Calculated properties

Calculations on amorphous La95Hf5 oxide with r2SCAN with HSE06's shift (remark: a learned potential made the glass) yield a computed Tauc gap of 4.84 eV and a refractive index at 633 nm of 2.100.
Calculations on amorphous hafnium magnesium aluminum oxide (Hf0.65Mg0.18Al0.17O1.735) with r2SCAN with HSE06's shift (remark: a learned potential made the glass) yield a computed Tauc gap of 5.55 eV and a refractive index at 633 nm of 1.982.